Simulation summary

We ran r2SCAN, from the optical spectrum on Zr5BSb3 (P6_3/mcm, hexagonal) and found that its plasma frequency of the Drude term is 2.43 eV.
When Sc3Sn7 (Cmmm, orthorhombic) is calculated with r2SCAN, from the optical spectrum, the plasma frequency of the Drude term is 4.15 eV.
When HfTiN2 (P4/mmm, tetragonal) is calculated with r2SCAN+rVV10, from the optical spectrum, the plasma frequency of the Drude term is 7.96 eV.
When Zr2Pd2Au (Cmcm, orthorhombic) is calculated with r2SCAN, from the optical spectrum, the plasma frequency of the Drude term is 3.38 eV.
When NbVW2 (Immm) is calculated with r2SCAN, from the optical spectrum, the plasma frequency of the Drude term is 7.14 eV.
We ran r2SCAN, from the optical spectrum on Ru3IrO8 (Immm, orthorhombic) and found that its plasma frequency of the Drude term is 2.55 eV.
We ran r2SCAN, from the optical spectrum on Sc5Al4 (P6_3/mcm, hexagonal) and found that its plasma frequency of the Drude term is 2.09 eV.
When PrPd2Ga (Pnma, orthorhombic) is calculated with r2SCAN, from the optical spectrum, the plasma frequency of the Drude term is 3.03 eV.